First-principles data

According to r2SCAN, the (100) surface of Sc3CoGe2 [Pnma] has a vacuum work function of 3.8 eV.

According to r2SCAN, the (21-30) surface plane of hexagonal B<sub>2</sub>CaRh<sub>3</sub> [P6/mmm, #191] has a vacuum work function of 3.5 eV.

At the r2SCAN level, the (21-31) surface of LuRu3B2 [P6/mmm] shows a vacuum work function of 4.2 eV.

At the r2SCAN level, the (211) surface plane of cubic SiTc<sub>2</sub>W [Fm-3m, #225] shows a vacuum work function of 4.4 eV.

According to r2SCAN+rVV10, the (11-1) surface plane of monoclinic AuCuTe<sub>4</sub> [P2/c, #13] has a vacuum work function of 5.1 eV.

At the r2SCAN level, the (151) surface plane of orthorhombic Au<sub>2</sub>Pd<sub>3</sub>Sc [Cmmm, #65] shows a vacuum work function of 4.6 eV.

According to r2SCAN, the (130) surface of NdMn4Si2 [Cmmm] has a vacuum work function of 3.6 eV.

At the r2SCAN level, the (105) surface plane of tetragonal Co<sub>2</sub>Ge<sub>2</sub>Tm [I4/mmm, #139] shows a vacuum work function of 4.1 eV.